RbK3N4F2 [Cm], at 15 GPa; DFT (r2SCAN); density of states within about 0.2 eV of the Fermi level 0.326 states/eV per atom
TaWSe3S [Pm], biaxially strained by +1.5% in the (001) plane, cell otherwise fixed; rVV10; density of states within about 0.2 eV of the Fermi level 0.522 states/eV per atom; energy relative to the unstrained cell 6.228 meV/atom; mean in-plane stress, positive in tension 3.039 GPa
BaSrCuAs2 [Cmc2_1]; BEEF-vdW (remark: doubtful: it relaxed to a cell whose proportions differ from the given one's by over 8%); density of states within about 0.2 eV of the Fermi level 0.667 states/eV per atom
KNa2Hg3SbP [R3m]; WC; density of states within about 0.2 eV of the Fermi level 0.402 states/eV per atom
AgCu2Al2 [Cm]; mBEEF; density of states within about 0.2 eV of the Fermi level 0.174 states/eV per atom
W2VMo [Fm-3m]; GW (G0W0@PBEsol); density of states within about 0.2 eV of the Fermi level 0.370 states/eV per atom; mean Fermi velocity 6.909 10⁵ m/s
BaYAu2 [P4/mmm]; LDA+SOC (remark: doubtful); density of states within about 0.2 eV of the Fermi level 0.772 states/eV per atom
TaNb4 [R-3m], on the lattice of TaMo4; r²SCAN+rVV10; density of states within about 0.2 eV of the Fermi level 1.184 states/eV per atom
Ti2N [P-3m1], +2.4% [11-20]/[1-100] shear strain; DFT (PBEsol); density of states within about 0.2 eV of the Fermi level 1.069 states/eV per atom; mean Fermi velocity 2.117 10⁵ m/s; energy relative to the unstrained cell 3.172 meV/atom; shear stress 3.643 GPa
Sc4Au3In [R-3m], -2% (10-10) biaxial strain; DFT (r2SCAN); density of states within about 0.2 eV of the Fermi level 0.667 states/eV per atom; energy relative to the unstrained cell 8.058 meV/atom; mean in-plane stress, positive in tension -3.151 GPa
B2 PdCu [Pm-3m]; DFT (LDA); density of states within about 0.2 eV of the Fermi level 1.040 states/eV per atom; mean Fermi velocity 3.019 10⁵ m/s
ZnTaN2 [I4_1/amd]; hybrid DFT (HSE06); density of states within about 0.2 eV of the Fermi level 0.163 states/eV per atom
Y2NiP [Amm2]; LAK; density of states within about 0.2 eV of the Fermi level 0.664 states/eV per atom; mean Fermi velocity 2.693 10⁵ m/s
Si5C [P3m1], +1.6% (0001) biaxial strain; hybrid DFT (HSE06); density of states within about 0.2 eV of the Fermi level 0.015 states/eV per atom; energy relative to the unstrained cell 6.218 meV/atom; mean in-plane stress, positive in tension 3.639 GPa
WGa2 [Cmcm]; DFT (LDA); density of states within about 0.2 eV of the Fermi level 0.264 states/eV per atom
CaCuPtSi2 [I-4m2], +1.2% (001) biaxial strain; vdW-DF3-opt1; density of states within about 0.2 eV of the Fermi level 0.436 states/eV per atom; energy relative to the unstrained cell 1.788 meV/atom; mean in-plane stress, positive in tension 1.756 GPa